Formula, Symmetry, System, Functional, Computed band gap Eg [eV]
monoclinic Sn2S3Se, "C2/m, no. 12", "under biaxial strain of +2% in the (001) plane, other dimensions fixed", HSE06+D3(BJ), 1.6